Calculated properties

formula & space group & functional & permittivity at 633 nm (ε1) & permittivity at 633 nm (ε2) \\
\hline
IrCuZn2 & Pmmn & r2SCAN & -10 & 17 \\
RuY2 & P-62m, No. 189 & r2SCAN & 4.3 & 24 \\